{"compound": "(110) surface of silicon with every outermost atom terminated by a single hydrogen atom", "system": "etch step (*Si)(*SiH)2SiBr + Br2(g) → (*Si)(*SiH)SiBr2 + *SiHBr (Br2 breaking the Si-Si chain bond), 1.25 nm² cell", "method": "r2SCAN+rVV10", "remark": "its k-points omit Γ, so the gap may be too wide", "highest occupied level of the slab (before the step, relative to vacuum) [eV]": -5.47, "lowest unoccupied level of the slab (before the step, relative to vacuum) [eV]": -3.39}
{"compound": "α-cristobalite SiO2(101) with 4.9 single silanols per nm²", "system": "reaction Si-O-H* + ZrCl4 → Si-O-ZrCl3* + HCl (next cycle's ligand exchange; following O-H* + SiCl4 → O-SiCl3* + HCl and then O-SiCl3* + H2O → O-SiCl2(OH)* + HCl and then O-SiCl2(OH)* + H2O → O-SiCl(OH)2* + HCl and then O-SiCl(OH)2* + H2O → O-Si(OH)3* + HCl; the grafted Si is bonded to one O of the surface), 1.63 nm² cell", "method": "r2SCAN+rVV10", "highest occupied level of the slab (before the step, relative to vacuum) [eV]": -7.95, "lowest unoccupied level of the slab (before the step, relative to vacuum) [eV]": -1.39, "change in the cell's outward dipole (at the transition state, from the surface before the step) [e Å]": -0.53}